NiZrHfS₄ (No. 8), under biaxial strain of +1% in the (001) plane; HISS; calculated energy band gap: 1.24 eV
Cu₂RuZr (No. 123); PBEsol; bulk elastic modulus: 181 GPa
ScYAl2N4 (P2/m); PET-OMAD-S (machine-learned potential); enthalpy of formation: -1.52 eV per atom
NbRb₂O₃F (No. 107); r²SCAN; a: 3.998 angstrom; lattice constant c: 14.52 angstrom; mass per unit volume: 4.735 g/cm3; mean nearest-neighbour (NN) spacing: 2.225 angstrom